First-principles data

crystal; symmetry; case; functional; remark; result
amorphous In-Zn-O with In:Zn = 1:1; -; "In atom (bonded to 5 O; 3.43 Å from the defect) at an O vacancy with one H 2.3 Å away (charge -1; as H on metal; the missing O was bonded to 1 In and 3 Zn; the metals nearest to the vacant site are In at 1.5 Å, Zn at 1.7 Å, Zn at 1.9 Å, Zn at 2.4 Å and Zn at 3.4 Å)"; DFT (r2SCAN); "not checked against measurements; a learned potential made the glass; it may ionize in a larger cell; metals trap two of the electrons, and in HSE06 such forms are almost never as stable as charge +1; without the cell's charged background, about 0.2 eV higher per unit of positive charge; with the core hole its sign may differ"; "In 1s binding energy shift in the initial-state approximation, relative to the In mean in the pristine film 0.18 eV; initial-state indium 1s core-electron binding energy minus that of the same atom without the defect -0.13 eV"
adsorbate-free TiN(100); -; ordered monolayer of the sulfonic acid C10H5F17O3S (R-SO3H → RSO3* + ½ H2, R = 1H,1H,2H,2H-perfluorodecyl); optB88-vdW on rev-vdW-DF2 geometries; "not checked against measurements; a small difference, which magnifies errors"; "incremental reaction energy per added molecule (2.80 → 3.20 nm⁻², negative if exothermic) -3.9 eV; incremental reaction energy per added molecule (3.20 → 3.74 nm⁻², negative if exothermic) -4.4 eV"
otherwise clean AlN(11-20); -; "reaction NH3(g) + Cl* → NH2* + HCl(g) (exchange with a surface group; the molecule's H atom bonds to the surface group's Cl atom, and the rest of the molecule stays on the surface) at a surface Al atom, a neighbouring N bears H, 1.07 nm² cell"; HSE06-D3(BJ)//r²SCAN+rVV10; not checked against measurements; "reactant E_ad (negative for exothermic adsorption) -1.85 eV; reaction energy from separated reactants to separated products 1.01 eV"
bare wurtzite ZnO(10-10); -; "surface Zn atom (bonded to 3 O, and to O of the adsorbate; level with the adsorbate-free surface's top heavy atom) beside the adsorbed product of the step AlMe2(OiPr) → AlMe(OiPr)* + Me*, coverage 0.75 per nm²"; r²SCAN on r²SCAN+rVV10 geometries; the product may have lower forms; "ground-state partial charge on Zn from Bader analysis 1.29 e; atoms-in-molecules (AIM) charge on Zn with the core vacancy present and its charge counted 1.87 e"
AlSc; Pm-3m; freestanding 1.43 nm (110) film, 6-atomic-layer film with current flowing along [001] at 300 K; PBEsol on rescaled r²SCAN geometries; not checked against measurements; "ballistic electrical conductance per unit width with a rigid -0.2 eV shift of the Fermi level 6.28 G₀/nm; ballistic electrical conductance per unit width with a rigid -0.1 eV shift of the Fermi level 6.20 G₀/nm; ballistic electrical conductance per unit width with a rigid +0.1 eV shift of the Fermi level 7.72 G₀/nm; ballistic electrical conductance per unit width with a rigid +0.2 eV shift of the Fermi level 8.48 G₀/nm"
a-SiO2 with free OH groups (restructured, HF uptake of 0.7 molecules nm⁻²); -; 1.45 nm² slab cell; r²SCAN+rVV10; "a rebuilt layer, which a real surface needn't reach; one patch of a glass that a learned potential made"; "mean Bader charge per added hydrogen atom bonded to 1 O 0.65 e; mean H-O bond length for added H bonded to 1 O 0.964 Å"
alpha-alumina; R-3c; nearest-neighbor Zn_{Al}–Si_{Al} pair, charge -1, spin 1/2, about C1 symmetry, nucleus: O with 1 Si at 1.74 Å and 3 Al at 1.88 to 2.09 Å, 1.74 Å from the atom with the most spin; r²SCAN on HSE06 geometries; "this charge is never the stable one; the sign means little, as η is near 1"; e²qQ/h for ¹⁷O -2.84 MHz
gallium arsenide; -; nearest-neighbor Li_{i}–Ga_{As} pair, charge -1, atom: As with 4 Ga at 2.45 to 2.54 Å and 1 Li at 2.56 Å, 2.6 Å from the defect; HSE06 ΔSCF on r²SCAN geometries; "such values missed their lab check; one k-point can split like atoms by about 0.3 eV"; ΔE_B(As 3d) relative to the perfect crystal -0.24 eV
a free-standing (001) film of 6 cation layers cut from monoclinic (P21/c) HfO2; -; 2×1 cell, bare, doped with 1 Ce for Hf per 53 Å² cell, dopants in the outermost cation layer; r²SCAN+rVV10; not checked against measurements; "energy of solution per Ce ion, fluorite CeO2 taken up, monoclinic HfO2 given off -0.510 eV per Ce; doping-induced change in the vacuum level difference (dopant-side surface minus opposite surface) -0.72 eV"
clean (111) surface of palladium; -; "Cl atom (in Cl4Mo; bonded to Mo, and to Pd of the surface; one of 4 alike) of the adsorbed product of the step MoCl5 → MoCl4* + Cl*, adsorbed at an areal density of 0.95/nm²"; r²SCAN+rVV10; "may be in another magnetic state; the product may have lower forms"; "bond length d(Cl-Mo) 2.43 Å; adsorbate–surface Cl–Pd bond length 2.64 Å; height above the topmost non-hydrogen atom of the adsorbate-free surface 2.4 Å"
hexagonal lanthanum oxide; P-3m1; nearest-neighbor Zr_{La}–Al_{La} pair, ground-state structure at each charge state q; hybrid DFT (HSE06); not checked against measurements; "lowest principal value of the force dipole tensor at defect charge q = -1, Fermi level at the top of the valence band (positive when it dilates the crystal) -12.7 eV; intermediate principal double-force moment of the defect (elastic dipole, positive = expansive), charge -1, Fermi level at the top of the valence band -6.8 eV; highest elastic dipole principal value for the defect with charge -1, Fermi level at the top of the valence band (expansion positive) 0.2 eV"
monoclinic hafnium oxide; P2_1/c; nearest-neighbor Va_{O}–Lu_{Hf} pair, 3-coordinate O site, mean O–Hf bond length 2.08 Å, spin-only moments 0 μB (charge -1) and 1 μB (charge -2); HISS; "the pair isn't bound at some charges; this method missed its lab check"; "E(-2/-1) - E_VBM 6.36 eV; E_CBM - E(-2/-1) 0.22 eV"
nickel disilicide; Fm-3m; fluorite structure, (001)[100] shear, other stress components relaxed; DFT (r2SCAN); -; "ε_⊥ (normal to the slip plane) at shear strain γ = 1.4% 0.1 %; ε_⊥ (normal to the slip plane) at shear strain γ = 3.5% 0.3 %; ε_⊥ (normal to the slip plane) at shear strain γ = 7% 1.1 %; ε_⊥ (normal to the slip plane) at shear strain γ = 10.5% 1.8 %; ε_⊥ (normal to the slip plane) at shear strain γ = 14% 2.2 %; ε_⊥ (normal to the slip plane) at shear strain γ = 17.5% 2.2 %"
gaseous InBr; -; name: indium monobromide; binary-encounter-Bethe (BEB) theory on G0W0 levels//ωB97X-D3(BJ); not checked against measurements; "electron-impact TICS at 10 eV 0.169 Å²; electron-impact TICS at 12 eV 1.28 Å²; electron-impact TICS at 15 eV 3.01 Å²; electron-impact TICS at 20 eV 5.18 Å²; electron-impact TICS at 30 eV 7.56 Å²; electron-impact TICS at 50 eV 9.15 Å²"
*SiH3N(CH3)2 → *SiH2N(CH3)2 + *H on the Co/Si-terminated CoSi2(110) facet; -; -; harmonic transition-state theory on optB88-vdW//rev-vdW-DF2; "the same calculation in rev-vdW-DF2 missed its lab check on barriers; an adsorbed state has a lower form, perhaps behind a barrier; it probably has a faster way to split; DFT didn't follow the whole path"; "log10 of the forward rate constant in s⁻¹ at 200 °C 11.4; log10 of the forward rate constant in s⁻¹ at 300 °C 11.5; log10 of the forward rate constant in s⁻¹ at 400 °C 11.6"
antiferrodistortive strontium titanate; -; Rh_{Ti} defect, overall spin moment 2 μB when the defect charge is +1, 1 μB when it is 0; hybrid DFT (HSE06); "the carrier changes its orbital on the way; depends on the cell's size; may include a distortion of the host itself; from an extrapolated curve; such barriers missed their lab check, and real ones can be far lower"; "height of the crossing point above the initial-state minimum in the configuration coordinate diagram, electron capture at q = +1 0.68 eV; classical activation energy for hole capture at charge 0, from the CC diagram 0.00 eV"
amorphous InGaZnO_x (In/Ga/Zn molar ratio 1/2/1); -; mean spectrum of 8 random O atoms, quenched sample no. 6, free of defects, convolved with a 1 eV broadening function, energies calibrated on the observed peak of ZnO; r²SCAN with half a core hole; "not checked against measurements; a learned potential made the glass"; O K-edge peak absorption cross section (single peak) 0.98 Mb
Ge(100)-(2×1), with one OH and one H on each dimer, and every OH on the same side of the row; -; "C atom (in C9H24HfN3; bonded to 3 H and N; one of 3 alike) of the adsorbed product of the step O-H* + Hf(NEtMe)4 → O-Hf(NEtMe)3* + HNEtMe, coverage 0.78 per nm²"; r²SCAN ΔSCF on r²SCAN+rVV10 geometries; "not checked against measurements; the product may have lower forms"; "C 1s core-level shift (CLS) vs. C bonded to 3 H and N in gas-phase TEMAH, averaged over 4 such atoms -0.33 eV; ΔE_IS(C 1s) relative to C bonded to 3 H and N in gaseous Hf(NEtMe)4, averaged over 4 such atoms 0.47 eV; final-state effect on the carbon 1s binding-energy shift relative to carbon bonded to 3 H and N in gas-phase Hf(NEtMe)4, averaged over 4 such sites -0.80 eV"
cadmium sulfide; P6_3mc; WZ, [10-10] tension, other σ_ij = 0; DFT (PBEsol); "the same calculation in r2SCAN missed its lab check; the crystal gives way abruptly"; ideal tensile strength (first maximum of the true stress) 9.63 GPa
MgSe2Zn; P-4m2; Re_{Mg} defect, ordered alloy, Δμ_Re = 0 eV and Δμ_Mg = 0 eV relative to the elemental phases; r²SCAN+rVV10 with HSE06 band edges; "the defect may not keep this charge in a larger cell; an unsure finite-size correction; not checked against measurements"; defect formation energy of the +4 charge state for E_F at the valence band edge 3.78 eV
reaction Rh(acac)(cod)* + O* → Rh(cyclo[CCH2CH2CHCHCH2CH2CH])(acac)* + OH* on Rh(100); -; acac: acetylacetonate, cod: 1,5-cyclooctadiene; harmonic transition-state theory on rev-vdW-DF2; this method missed its lab check on barriers; "log10 of the forward rate constant in s⁻¹ at 200 °C, per site at unit coverages 8.5; log10 of the forward rate constant in s⁻¹ at 300 °C, per site at unit coverages 9.2; log10 of the forward rate constant in s⁻¹ at 400 °C, per site at unit coverages 9.6; log10 k_b (s⁻¹ per site, unit coverages) at 300 °C 3.4"
Ni segregated to the coincidence interface between Mo(110) and TiN(001); -; A = 0.84 nm² per solute, coincidence lattice of 12:10 surface meshes, azimuthal rotation 26.2°, TiN strained by -1.9% and -4.1%; RPBE; "not checked against measurements; an idealized interface, with no sites tried inside the TiN"; ΔE_seg for the most stable segregation site, bulk Mo substitutional reference (negative = attractive) -1.56 eV
a regular Si-O bond near the interface of SiO2 on Si0.75Ge0.25(001) strained to Si; -; 0.8 Å into the amorphous SiO2 from interface 1, total charge 0, reaction: Si-O + NH3 → Si-NH2 + H-O; r²SCAN + harmonic transition-state theory; "one path at one site in one model; may include a change elsewhere in the stack; only H's modes are counted, with one too many at the saddle; no tunnelling; not checked against measurements"; "forward-rate isotope ratio, H over D, at T = 125 °C 2.8; forward-rate isotope ratio, H over D, at T = 400 °C 1.7; hydrogen-to-deuterium isotope effect on the backward reaction rate at 125 °C 1.9; hydrogen-to-deuterium isotope effect on the backward reaction rate at 400 °C 1.4"
reaction HCl* → Cl* + H* on Si-terminated MnP-type RhSi(011) (axes b < a < c) precovered with 8.8 Cl per nm²; -; slab cell with a surface area of 1.58 nm²; rev-vdW-DF2; "this method missed its lab check on clean surfaces' barriers; the saddle has no imaginary mode on a rigid slab; it binds differently on the clean surface"; ΔE_TS relative to the clean surface (gas-phase reference for both) 0.48 eV